Calculated properties

Q: What does r2SCAN+rVV10 give for Cd2GeSe4 [I-4]?
A: The electron mass (in the ab plane) is 0.15 m_e and the electron mass (along c) is 0.16 m_e.

Task: estimate the r²SCAN result for BaCuH3 [Cmc21].
Answer: electron mass (along b) 0.89 m_e, electron mass (along c) 1.3 m_e and electron mass (along a) 1.7 m_e

Task: estimate the r2SCAN+rVV10 result for SbOF [Pbca].
Answer: electron mass (along a) 0.75 m_e, electron mass (along c) 0.79 m_e and electron mass (along b) 0.84 m_e

Q: What does r2SCAN+rVV10 give for Br3GeLi [R3c]?
A: The electron mass (in the ab plane) is 1.1 m_e and the electron mass (along c) is 0.82 m_e.

Task: estimate the r²SCAN result for B2ClEuO4 [P-1].
Answer: electron mass (at 14° from [01−1]) 28 m_e, electron mass (at 20° from [110]) 38 m_e and electron mass (at 18° from the normal to the bc plane) 44 m_e

Task: estimate the r2SCAN+rVV10 result for C24H22Cl2N4O6 [P-1].
Answer: electron mass (at 17° from the normal to the ac plane) 14 m_e

Task: estimate the r²SCAN result for TlBa2(OH)7 [C2/c].
Answer: electron mass (at 11° from the normal to the ab plane) 0.50 m_e, electron mass (along b) 0.52 m_e and electron mass (at 11° from a) 0.63 m_e

Q: What does r2SCAN+rVV10 give for RbLiNpTe3 [Cmcm]?
A: The electron mass (along a) is 2.0 m_e and the electron mass (along b) is 17 m_e.

Task: estimate the r2SCAN+U result for CrK2Mn2O6 [C2].
Answer: electron mass (at 12° from [10−1]) 2.7 m_e, electron mass (along [101]) 14 m_e and electron mass (along b) 34 m_e

Q: What does r2SCAN+rVV10 give for Dy2K2NpSe6 [C2/m]?
A: The electron mass (along b) is 2.2 m_e and the electron mass (along a) is 5.5 m_e.

Task: estimate the r2SCAN+rVV10 result for BaCa2Se4Sr [P2/m].
Answer: electron mass (at 4° from [10−1]) 0.40 m_e and electron mass (across that direction) 0.46 m_e

Q: What does r²SCAN give for Ba2CaMg2O16Si4Sr3 [P3m1]?
A: The electron mass (in the ab plane) is 0.41 m_e and the electron mass (along c) is 0.54 m_e.